Calculations on C₄H₁₀F₄SnS₂ (space group P2₁/c) with LDA yield an E_f of -0.84 eV/atom.